Calculated properties

When a Zn atom (bonded to 5 O; 3.24 Å from the defect) at interstitial H (charge -1; as H on metal; nearest metals Zn at 1.8 Å, In at 1.9 Å, Zn at 2.8 Å, Ga at 3.0 Å and Zn at 3.2 Å) in amorphous phase of In-Ga-Zn-O with 1:2:1 cation stoichiometry is calculated with LAK on r²SCAN geometries (remark: such values missed their lab check; a learned potential made the glass; usually not the lowest form at this charge; includes a lasting rearrangement of the glass), the zinc-67 quadrupolar coupling C_Q is 19.3 MHz.

We ran HSE06 on r²SCAN geometries on an O atom (bonded to 2 In and 1 Ga; 2.92 Å from the defect) at interstitial H (charge +1; as a hydroxyl; nearest metals In at 2.5 Å, In at 2.5 Å, Zn at 2.6 Å, In at 2.7 Å and In at 2.7 Å) in reduced-density amorphous InGaZnO$_{4}$ (ρ = 4.75 g cm⁻³) (remark: such values missed their lab check; a learned potential made the glass) and found that its ¹⁷O quadrupolar coupling constant C_Q is 4.28 MHz.

We ran RPBE//r²SCAN+rVV10 on the reaction H(surface) + HF(g) → F(surface) + H2(g) on Si(100)-(2×1) passivated with one H per dimer atom, in which 5.1 H/nm² have been swapped for F (surface unit cell of 1.18 nm²) (remark: r2SCAN+rVV10 missed its lab check on metals) and found that its coverage-averaged reaction energy, 0 → this coverage is -0.82 eV and its mean differential reaction energy over the coverage step from 3.4 per nm² to this coverage is -0.78 eV.

When the reaction O-H* + Si(nPr)(OMe)3 → O-Si(nPr)(OMe)2* + MeOH (first ligand exchange) on amorphous SiO$_{2}$ with 4.1×10¹⁴ OH/cm² (surface cell area 1.45 nm²) is calculated with RPBE//r²SCAN+rVV10 (remark: r2SCAN+rVV10 missed its lab check on barriers; one patch of a glass that a learned potential made), the activation barrier relative to the adsorbed state is 1.26 eV, the ΔE‡ measured from the infinitely separated reactants is 1.31 eV, the reverse barrier from the adsorbed products is 1.52 eV and the maximum uphill energy along the full pathway through desorption, from any state to any later one is 1.31 eV.

When the gas-phase dissociative ionization e⁻ + AuMe2 → AuMe⁺ + CH3 + 2 e⁻ is calculated with PBE0-D3(BJ)//ωB97X-D3(BJ) (remark: not checked against measurements), the minimum energy thermochemically required for the reaction at 0 K is 10.45 eV.

We ran r²SCAN on an unsupported 0.55-nm-thick nanosheet with (100) faces, made of iridium monosilicide (IrSi) (space group Pnma) (6 atomic layers, Si termination top and bottom, bulk-truncated d$_{12}$(Si–Ir) = 1.00 Å) and found that its relaxed interlayer spacing d_1,2 (layers numbered from the top) is 0.916 angstrom, its relaxed interlayer spacing d_2,3 (layers numbered from the top) is 1.059 angstrom and its relaxed interlayer spacing d_3,4 (layers numbered from the top) is 0.726 angstrom.

When the reaction H2O(g) → OH* + H* (dissociative adsorption; OH goes to the Ga rest atom and H to the Ga adatom) at an adatom and the nearest rest atom (bare Ga and bare Ga) on clean GaN(0001)-(2×2) surface with Ga adatoms (surface cell area 1.05 nm²) is calculated with HSE06-D3(BJ)//r²SCAN+rVV10 (remark: not checked against measurements), the precursor-state adsorption energy before reaction (negative = bound) is -1.32 eV and the reaction energy relative to the separated reactants is -1.64 eV.

We ran ωB97M-V//ωB97X-D3(BJ) on the process e⁻ + ZrF(NH$_{2}$) → ZrF⁻ + NH$_{2}$ (DEA, gas phase) (remark: not checked against measurements; a ground state's spin is unsure) and found that its minimum energy thermochemically required for the reaction at 0 K is 3.41 eV.

When the gas-phase reaction [ZnCl(NEtMe)]2 → 2 ZnCl(NEtMe) is calculated with a collision-limit estimate on ωB97M(2)//PBE0-D3(BJ) (remark: not checked against measurements), the log10 of the upper-bound first-order rate constant (s⁻¹) in the high-pressure limit at 200 °C is 0.2, the log10 of the upper-bound first-order rate constant (s⁻¹) in the high-pressure limit at 300 °C is 3.8 and the log10 of the upper-bound first-order rate constant (s⁻¹) in the high-pressure limit at 400 °C is 6.2.

When a free-standing (010) film of 2 cation layers cut from non-polar orthorhombic (Pbcn) HfO2 (indexed on a 4.9 × 5.7 × 5.2 Å cell, bare) is calculated with one-shot HSE06 on r²SCAN+rVV10 orbitals and geometries (remark: not checked against measurements; the k-mesh can miss a band edge), the depth of the bulk conduction band minimum below the mean vacuum level of the two faces is 2.02 eV.

We ran LAK on r²SCAN geometries on a Ga atom (bonded to 4 O; 3.51 Å from the defect) at an O vacancy (charge +2; the missing O was bonded to 3 In; nearest metals In at 2.3 Å, In at 2.5 Å, In at 2.6 Å, In at 2.6 Å and Ga at 3.5 Å) in amorphous InGaO_x (In/Ga = 3/1) (remark: such values missed their lab check; a learned potential made the glass) and found that its quadrupole interaction constant C_Q of the ⁷¹Ga nucleus is -17.6 MHz.

We ran transition-state theory on optB88-vdW//r²SCAN+rVV10 on HfCl4 adsorbed on a full inhibitor layer of 3-hexyne (bound by hexyne → C6H9* + ½ H2; 3.2 per nm²), less one molecule per cell, on clean Ru(0001) surface (at a gas pressure of 10 Pa, in a 1.57 nm² simulation cell) (remark: not checked against measurements; it binds more strongly between the inhibitors; rates may be too high at low temperature; with estimated vibrations) and found that its log10 of the equilibrium fractional coverage of the molecular (non-dissociated) precursor state at 250 °C, ignoring its reactions is -8.4.

We ran DD-RSH-CAM on Na on Ti's site in rutile TiO2 (space group P42/mnm) and found that its (1+/3−) CTL above the VBM is 1.12 eV and its (1+/3−) CTL below the CBM is 2.97 eV.

When substitutional Al on the Ni site in amorphous Zr$_{61}$Ni$_{39}$ (averaged over the different sites) is calculated with r²SCAN (remark: this method missed its lab check; a learned potential made the glass; some hops differ from the host atom's; only 2 sites gave a value; sites were chosen for an easy hop of the host's atom), the vacancy-hop activation energy relative to Ni self-diffusion (migration barrier difference minus binding energy) is 0.03 eV.

We ran r²SCAN-D4/SMD//B3LYP-D4 on the aqueous cleavage of the Si-Ge bond of SiH2(GeH3)-GeH3 (a cluster model of SiGe) by HF2⁻ (3 further explicit waters, etchant at 1 mol/L, an alternative to the lowest path found, associative path) (remark: this method missed its lab check; rough, as a constrained structure stands in for a saddle; ωB97M-V's barriers for Ge and SiGe are far above those from measured etch rates) and found that its activation free energy at 25 °C (largest rise from the reactants or any earlier minimum) is 81.2 kJ mol⁻¹.

We ran HSE06 on r²SCAN+rVV10 geometries on brookite TiO2 with 2 Zn for Ti and 2 O vacancies in 8 formula units (space group P21, fully optimized lattice, most stable atomic arrangement found) (remark: not checked against measurements; the brookite cell's phonons weren't tested) and found that its calculated band gap is 4.31 eV.